Simulation summary

- clean (110) facet of Mo, reaction Ru(tmm)(CO)3 → C7H5O3Ru* + H* (by C-H scission; Ru(tmm)(CO)3 = tricarbonyl(trimethylenemethane)ruthenium) at a full inhibitor layer of butanethiol (bound by BuSH → C4H9S* + ½ H2; 5.9 per nm²), less one molecule per cell,, surface cell area 1.54 nm²: optB88-vdW//r²SCAN+rVV10 (remark: not checked against measurements) ΔE_rxn (separated reactants → adsorbed products) -0.04 eV
- amorphous Si3N4 with 4.3 NH2 and 4.3 NH per nm², reaction N-H* + Ru(EtCp)2 → N-Ru(EtCp)* + EtCpH (Ru(EtCp)2 = bis(ethylcyclopentadienyl)ruthenium) at a full inhibitor layer of butyltrihydroxysilane (bound by Si(nBu)(OH)3 + NH2* → SiC4H11O3* + NH3; 3.4 per nm²), less one molecule per cell,, 1.16 nm² cell: r²SCAN+rVV10 (remark: not checked against measurements; its edge-sharing tetrahedra may be unusually reactive; one patch of a glass that a learned potential made; the reference layer relaxed to a lower form; the slab has a lower form) ΔE_rxn (separated reactants → adsorbed products) 1.67 eV
- reaction Ru(Me-amd)2(CO)2* + O* → Ru(CH3NC(CH2)NCH3)(Me-amd)(CO)2* + OH* on Ru(10-11), Me-amd: N,N'-dimethylacetamidinate: optB88-vdW//rev-vdW-DF2 (remark: this method puts whole depositions too far uphill) energy of reaction with all species adsorbed separately 0.23 eV
- amorphous SiO2 with 4.1 OH per nm², reaction O-H* + HfCp2Cl2 → O-Hf(C5H5)Cl2* + CpH (HfCp2Cl2 = dichlorobis(cyclopentadienyl)hafnium) at a full inhibitor layer of acetic acid (bound by AcOH + OH* → C2H3O2* + H2O; 3.4 per nm²), 1.45 nm² cell: r²SCAN+rVV10 (remark: not checked against measurements; one patch of a glass that a learned potential made; the slab has a lower form) reaction energy from the separated reactants to the separated products -0.28 eV
- the reaction CH2NH2* → CH2* + NH2* on Co/Si-terminated CoSi(100): rev-vdW-DF2 (remark: not checked against measurements) energy of reaction with all species adsorbed separately -0.32 eV
- reaction SiO* → O* + Si* on Si-terminated hexagonal MoSi2(10-11): rev-vdW-DF2 (remark: not checked against measurements) energy of reaction with all species adsorbed separately -0.23 eV
- dissociation of adsorbed SiHCl3 into SiHCl2* and Cl* on Si-terminated TaSi2(10-12): rev-vdW-DF2 (remark: not checked against measurements) energy of reaction with all species adsorbed separately -0.98 eV
- reaction chain-C6* → CCCCC* + C* on Al/Rh-terminated RhAl(110), chain-C6: a chain of bare carbon atoms: r²SCAN+rVV10//rev-vdW-DF2 (remark: not checked against measurements) energy of reaction with all species adsorbed separately 1.35 eV